First-principles data

Formula; Space group; Method; Magnitude of the longitudinal piezoelectric coefficient d_33 along c [pC/N]
KLaBi2O6; R3; r²SCAN, for one domain at 0 K; 28.8